dehydrated a-SiO2 (strained, exposed Si sites, 1.4 free OH nm⁻²), C atom (bonded to 3 H and Si; one of 3 alike) of intact adsorbed trimethyl(pyrrolidino)silane, 0.69 nm⁻² coverage by r2SCAN+rVV10 (remark: one small patch, and a learned potential made the glass; the surface is metastable, as it has a lower form) => C-H bond distance 1.09 Å, C-Si bond distance 1.86 Å, Δz above the uppermost heavy atom of the adsorbate-free surface 1.3 Å
Mo(110) (clean surface), C atom (bonded to H, 2 C and Hf; C-C 1.42 to 1.47 Å, C-Hf 2.47 Å) of intact adsorbed HfCp2Me2, 0.89 nm⁻² coverage by r2SCAN+rVV10 (remark: partly dissociated, with a bond stretched by over 18%; at best metastable, as a reacted form is lower) => C-H bond distance 1.09 Å, Δz above the uppermost heavy atom of the adsorbate-free surface 3.4 Å
beta-Si3N4 (0001) (clean surface), C atom (in CH3; bonded to 3 H, and to Si of the surface; one of 2 alike) of reacted AlMe2Cl (split into Al (on N), 2 × CH3 (on Si) and Cl (on Si)), 0.67 nm⁻² coverage by r2SCAN+rVV10 (remark: the surface is metastable, as it has a lower form; other products may be lower) => C-H bond distance 1.09 Å, adsorbate–surface C–Si bond length 1.87 Å, Δz above the uppermost heavy atom of the adsorbate-free surface 1.4 Å
p(2×2) asymmetric-dimer reconstruction of clean Si(100), C atom (in C9H17HfN2; bonded to H, 2 C and Hf; one of 5 alike) of the adsorbed product of the step HfCp(NMe2)3 → Hf(C5H5)(NMe2)2* + NMe2*, 0.85 nm⁻² coverage by r2SCAN+rVV10 (remark: the product may have lower forms) => C-H bond distance 1.08 Å, shortest C-C bond distance 1.41 Å, largest bond length d(C–C) 1.42 Å, C-Hf bond distance 2.56 Å, Δz above the uppermost heavy atom of the adsorbate-free surface 1.6 Å
bare Ru(0001), C atom (in CH3N; bonded to 3 H and N) of the adsorbed product of the step NMe2* → NMe* + CH3* (earlier: NMe2 is adsorbed alone), coverage 0.99 per nm² by r2SCAN+rVV10 (remark: the product may have lower forms) => C-H bond distance 1.09 Å, C-N bond distance 1.46 Å, Δz above the uppermost heavy atom of the adsorbate-free surface 2.7 Å
amorphous Al2O3 with 7.2 OH groups/nm², C atom (bonded to H and 2 C; C-C 1.38 to 1.43 Å; one of 4 alike) of intact adsorbed MgCp2, 0.90 nm⁻² coverage by r2SCAN+rVV10 (remark: one small patch, and a learned potential made the glass; the surface is metastable, as it has a lower form; partly dissociated, with a bond stretched by over 18%; a bond of the surface opens) => C-H bond distance 1.08 Å, Δz above the uppermost heavy atom of the adsorbate-free surface 1.8 Å
adsorbate-free (111) surface of CoSi2 with Si/Co/Si as its top three atomic layers, C atom (bonded to 3 H and N; one of 3 alike) of intact adsorbed NMe3, 0.91 nm⁻² coverage by r2SCAN+rVV10 => C-H bond distance 1.09 Å, C-N bond distance 1.48 Å, Δz above the uppermost heavy atom of the adsorbate-free surface 2.6 Å
amorphous HfO2 with 6.7 OH groups/nm², C atom (bonded to 3 H and Si; one of 3 alike) of intact adsorbed trimethyl(pyrrolidino)silane, 0.84 nm⁻² coverage by r2SCAN+rVV10 (remark: one small patch, and a learned potential made the glass) => C-H bond distance 1.09 Å, C-Si bond distance 1.87 Å, Δz above the uppermost heavy atom of the adsorbate-free surface 1.3 Å
NiAl(110) (clean surface), C atom (bonded to 3 H and C) of intact adsorbed EtSH, 1.08 nm⁻² coverage by r2SCAN+rVV10 => C-H bond distance 1.09 Å, C–C bond length 1.51 Å, Δz above the uppermost heavy atom of the adsorbate-free surface 4.7 Å
RuAl(110) (clean surface), C atom (in C12H13Ru; bonded to H and 2 C, and to Ru of the surface; one of 2 alike) of reacted (benzene)(1,3-cyclohexadiene)ruthenium (split into C12H13Ru (on Al and Ru) and H (on Ru)), 1.00 nm⁻² coverage by r2SCAN+rVV10 (remark: other products may be lower) => C-H bond distance 1.09 Å, shortest C-C bond distance 1.43 Å, largest bond length d(C–C) 1.45 Å, adsorbate–surface C–Ru bond length 2.27 Å, Δz above the uppermost heavy atom of the adsorbate-free surface 2.5 Å
Ir(111), with a quarter layer of O in fcc hollows (2×2), C atom (bonded to H and 2 C, and to Ir of the surface; C-C 1.49 to 1.54 Å, C-surface Ir 2.10 Å) of intact adsorbed pyrrole, coverage 0.98 per nm² by r2SCAN+rVV10 (remark: a bond of the surface opens) => C-H bond distance 1.09 Å, Δz above the uppermost heavy atom of the adsorbate-free surface 0.8 Å